First-principles data

Formula & Functional & Remark & Result \\
\hline
CHC(O)O* → CC(O)O* + H* on Ir(211) & rev-vdW-DF2 & this method missed its lab check; the saddle has no imaginary mode on a rigid slab; the saddle is mainly another motion than the bond's breaking & reaction barrier measured from the adsorbed reactant 0.85 eV \\
CHCHCHCCHCHC* → CCHCHCCHCHC* + H* on Rh(211) & r2SCAN+rVV10//rev-vdW-DF2 & the same calculation in rev-vdW-DF2 missed its lab check; the slab's lower magnetic state isn't used & reaction barrier measured from the adsorbed reactant 0.12 eV \\
splitting of SiCl$_{2}$SiCl$_{3}$* into SiCl$_{3}$* and SiCl$_{2}$* on the silicon-terminated (021) face of ZrSi$_{2}$ (c the shortest axis, b the longest) & rev-vdW-DF2 & this method missed its lab check & reaction barrier measured from the adsorbed reactant 0.74 eV \\
the reaction CHCCC* → CHC* + C2* on Mo(321) & RPBE//rev-vdW-DF2 & - & reaction barrier measured from the adsorbed reactant 0.39 eV \\
the reaction CH3C(CH2)(O)C(CH)CH2* → CH3C(CH)(O)C(CH)CH2* + H* on Ru(10-11) & optB88-vdW//rev-vdW-DF2 & the same calculation in rev-vdW-DF2 missed its lab check & reaction barrier measured from the adsorbed reactant 0.69 eV \\
CH$_{3}$OH* → CH$_{2}$OH* + H* on W(110) & RPBE//rev-vdW-DF2 & - & reaction barrier measured from the adsorbed reactant 0.91 eV; E$_{a}$,app (from the gas-phase reactant) 0.58 eV \\
surface reaction CH$_{3}$NCCH$_{2}$(a) → CH$_{3}$NC(a) + CH$_{2}$(a) on Si-terminated MnP-structured RhSi(011) (axes b < a < c) & rev-vdW-DF2 & this method missed its lab check & reaction barrier measured from the adsorbed reactant 1.29 eV; E$_{a}$,app (from the gas-phase reactant) -0.97 eV \\
CH$_{3}$O_ad → CH$_{3}$_ad + O_ad on δ-Ni$_{2}$Si (100) (Ni-terminated, axes b < a < c) & optB88-vdW//rev-vdW-DF2 & the same calculation in rev-vdW-DF2 missed its lab check & reaction barrier measured from the adsorbed reactant 1.41 eV \\